V$_{3}$WAl$_{2}$C$_{2}$ (11$\bar{2}$0) (P3m1), 4.4 Å slab by r2SCAN+SOC → work function 4.05 eV
BaY2Ag3, (110) film, about 8 Å thick (on the ordered crystal's own axes) by DFT (PBEsol) → work function 2.91 eV
V$_{2}$GaC (11$\bar{2}$0) (R3m), 4.3 Å slab by DFT (PBEsol) → work function 4.17 eV
TaFe (Pm-3m), (110) surface, 6.4 Å film by DFT-LDA → work function 4.75 eV
CoSe$_{2}$ (cobalt diselenide) (Fd$\bar{3}$m), (001)-oriented surface, 11.9 Å slab by DFT-LDA → work function 5.38 eV
Ge3C (Imm2), (100) surface, 9.3 Å film by HSE06 hybrid DFT → work function 4.79 eV
Co5Cu2 (R-3m), (11-20) surface, 6.2 Å film by DFT-LDA → work function 4.54 eV
SnZnS$_{2}$ (P6$_{3}$mc), two-dimensional structure, layer count 3 by MS0 (remark: doubtful) → work function 3.32 eV
TiV$_{2}$Mn (100) (Immm), 7.3 Å slab by r2SCAN meta-GGA (remark: doubtful) → work function 3.72 eV
SrRhCoSi$_{2}$ (100) (I$\bar{4}$m2), 8.0 Å slab by BLYP → work function 3.17 eV
Sc$_{5}$PSe$_{4}$ (100) (I4/m), 4.3 Å slab by HSE06 hybrid DFT → work function 2.95 eV
PtPb$_{2}$ (100) (I4/mcm), 7.0 Å slab by rev-vdW-DF2 → work function 3.72 eV
Sc$_{2}$Al$_{3}$Ge$_{2}$ (100) (C2/m), 4.8 Å slab by HSE06 hybrid DFT → work function 4.08 eV
ScZrRh$_{2}$ (110) (Fm$\bar{3}$m), 9.1 Å slab by HSE06 hybrid DFT → work function 4.11 eV
Pt2Pd3Cu (P4/mmm), (110) surface, 7.8 Å film by HSEsol → work function 5.41 eV
La2Zn6Ge3 (P-62m), (10-10) surface, 19.7 Å film by HSE06 hybrid DFT → work function 3.15 eV